compound	space group	method	result
orthorhombic Ho3Cu4Ge4	Immm	DFT-r2SCAN	electrons per atom (filled shells, Ge 4p) 3.3; band centre from the Fermi level (filled shells, Ge 4p) -3.01 eV
orthorhombic Mg3Rh2Si3	Pnma	DFT-r2SCAN	electrons per atom (filled shells, Rh 4d) 8.6; band centre from the Fermi level (filled shells, Rh 4d) -3.69 eV; electrons per atom (filled shells, Si 3p) 3.2; band centre from the Fermi level (filled shells, Si 3p) -3.75 eV
tetragonal CrSiPO	P4/nmm	DFT-r2SCAN	electrons per atom (filled shells, Cr 3d) 4.4; band centre from the Fermi level (filled shells, Cr 3d) -2.29 eV; electrons per atom (filled shells, Si 3p) 1.9; band centre from the Fermi level (filled shells, Si 3p) -4.67 eV; electrons per atom (filled shells, P 3p) 3.4; band centre from the Fermi level (filled shells, P 3p) -5.21 eV
cubic CsK2Bi	Fm-3m	r2SCAN+rVV10	electrons per atom (filled shells, Cs 5p) 6.0; band centre from the valence band top (filled shells, Cs 5p) -10.16 eV; electrons per atom (filled shells, K 3p) 6.0; band centre from the valence band top (filled shells, K 3p) -14.99 eV; electrons per atom (filled shells, Bi 6s) 1.8; band centre from the valence band top (filled shells, Bi 6s) -8.95 eV
monoclinic CmIrO4	P2_1/c	DFT-r2SCAN	electrons per atom (filled shells, Cm 6d) 1.1; band centre from the Fermi level (filled shells, Cm 6d) -4.22 eV; electrons per atom (filled shells, Cm 5f) 7.1; band centre from the Fermi level (filled shells, Cm 5f) -1.65 eV; electrons per atom (filled shells, Ir 5d) 6.4; band centre from the Fermi level (filled shells, Ir 5d) -4.20 eV
monoclinic AgBi2O3F	P2_1/m	r2SCAN+rVV10	electrons per atom (filled shells, Ag 4d) 9.8; band centre from the valence band top (filled shells, Ag 4d) -2.62 eV; electrons per atom (filled shells, Bi 6s) 1.7; band centre from the valence band top (filled shells, Bi 6s) -8.73 eV; electrons per atom (filled shells, Bi 6p) 1.3; band centre from the valence band top (filled shells, Bi 6p) -4.22 eV
tetragonal V3Mn2	P4/mmm	DFT-r2SCAN	electrons per atom (filled shells, V 3d) 3.9; band centre from the Fermi level (filled shells, V 3d) -1.78 eV; electrons per atom (filled shells, Mn 3d) 5.8; band centre from the Fermi level (filled shells, Mn 3d) -2.40 eV
orthorhombic La2Pt8Ge	Amm2	DFT-r2SCAN	electrons per atom (filled shells, La 5d) 2.0; band centre from the Fermi level (filled shells, La 5d) -3.31 eV; electrons per atom (filled shells, La 4f) 0.2; band centre from the Fermi level (filled shells, La 4f) -2.28 eV; electrons per atom (filled shells, Pt 5d) 9.0; band centre from the Fermi level (filled shells, Pt 5d) -3.35 eV